{"compound": "amorphous InGaZnO4 of low density (5.53 g/cm³)", "system": "Zn atom (bonded to 4 O at 1.93 to 2.09 Å), defect-free, quenched sample 8", "method": "LAK on r²SCAN geometries", "remark": "such values missed their lab check; a learned potential made the glass", "QCC C_Q for Zn-67 [MHz]": 28.3}